When the (100) facet of Fe2Ir (C2/m, #12) (16.7 Å thick film) is calculated with BEEF-vdW, the net moment is 2.03 μB per atom.

We ran HSE06 on Fe2PtPdNi2 (P4/mmm, #123) and found that its net moment is 1.53 μB per atom.

When VRu3Si2 (P4/mmm, #123) is calculated with PBEsol (remark: doubtful), the net moment is 0.03 μB per atom.

When the (111) facet of Co (Fm-3m, #225) (14.0 Å thick film) is calculated with r2SCAN, the net moment is 1.79 μB per atom.

When ordered EuZn2Si1.5Ge0.5 (Amm2, #38) is calculated with PBEsol+D3(BJ)+U, the net moment is 1.40 μB per atom.

We ran r2SCAN on the (100) facet of Mn3Ga2Al2 (C2/m, #12) (12.1 Å thick film) and found that its net moment is 1.30 μB per atom.

We ran PBEsol on a (010) film of Fe2C (about 10 Å thick, with Ni for the outermost Fe) and found that its net moment is 0.79 μB per atom.

When Fe2PtAl3 (P4/mmm) is calculated with r2SCAN, the net moment is 0.06 μB per atom.

When RuCo2NiAl4 (P4/mmm, #123) is calculated with PBEsol, the net moment is 0.01 μB per atom.

We ran PBEsol on the (11-20) facet of MoCoNi (P3m1, #156) (5.2 Å thick film) and found that its net moment is 0.45 μB per atom.

When CrMn2Al (P4/mmm) is calculated with r2SCAN (remark: doubtful), the net moment is 0.69 μB per atom.

We ran HISS on the (11-20) facet of ordered CrTa0.5Nb0.5C2 (R-3m, #166) (7.7 Å thick film) and found that its net moment is 0.63 μB per atom.